DFT results

[PBE+D3(BJ)] HfSSe in P3m1, 2D form, 3 layers: average distance from each atom to its closest neighbor = 2.581 angstrom, thickness excluding van der Waals radii = 14.91 angstrom, average spacing between adjacent layers = 5.939 angstrom
[DFT-PBEsol] TiBi2AlO6 (11-20) in R-3, 11.1 Å film: average distance from each atom to its closest neighbor = 1.936 angstrom, slab thickness between the outermost nuclei = 10.62 angstrom, min. internuclear distance = 1.750 angstrom
[DFT-PBEsol] ordered Mg0.4Cd0.6Te (11-20) in R3m, 4.6 Å film: average distance from each atom to its closest neighbor = 2.733 angstrom, slab thickness between the outermost nuclei = 2.829 angstrom, min. internuclear distance = 2.720 angstrom
[DFT-r2SCAN] LaTaO4 in P2/c, (010) surface, 17.0 Å film: average distance from each atom to its closest neighbor = 1.988 angstrom, slab thickness between the outermost nuclei = 16.02 angstrom, min. internuclear distance = 1.835 angstrom